DFT results

crystal  space group  system  theory  remark  result
Mg$_{2}$Cd$_{2}$TeSe$_{3}$  C2, monoclinic  F$_\text{Te}$  r²SCAN+rVV10 with HSE06 band edges  further charges may be stable  transition level above valence band (+1/-1) 1.77 eV; transition level below conduction band (+1/-1) 0.61 eV
Ag$_{2}$Cd$_{3}$P$_{10}$  R3m, rhombohedral  S$_\text{P}$, 9b position, fractional coordinates 0.18, 0.82, 0.24  r²SCAN with HSE06 band edges  -  emission width at 300 K (hole capture at charge 0) 0.35 eV